DFT results

GeIO$_{6}$Rb (P312, No. 149)
functional: HSE06
volume: 15.7 Å³ per atom

AuBaFSe (Cmme, No. 67)
functional: r²SCAN+rVV10
density: 7.77 g/cm³
energy above competing phases: -42 meV/atom
cohesive energy: 4.66 eV/atom